Calculated properties

DFT-LDA run on Ga₃Al₅Co₆ [Pm, #6], Pm atomic arrangement with 50% mixed pairs (remark: doubtful: it includes the strain energy of another functional's geometry) finished: energy relative to the Pm order with 75% unlike pairs = 1.855 meV/atom